Simulation summary

Calculations on a Ga vacancy with added H near the interface of amorphous Al2O3 on amorphous InGa3Zn2O8 (2.2 Å into the amorphous InGa3Zn2O8 from interface 1) with r²SCAN (remark: one site in one model; not checked against measurements) yield a binding energy of H relative to interstitial H at 5.5 Å into the amorphous InGa3Zn2O8, positive for bound, E_F at the a-InGa3Zn2O8 VBM of 0.20 eV.